1. bare Ru(0001), reaction Hf(NMe2)4 → C8H23HfN4* + H* (by C-H scission; Hf(NMe2)4 = tetrakis(dimethylamido)hafnium) at a full inhibitor layer of benzaldehyde (bound by benzaldehyde → C7H5O* + ½ H2; 2.5 per nm²), less one molecule per cell,, 1.57 nm² cell: r²SCAN+rVV10 reacting C-H distance at the transition state 1.48 angstrom, reacting H-Ru distance at the transition state 1.72 angstrom, reacting C-Ru distance at the transition state 2.33 angstrom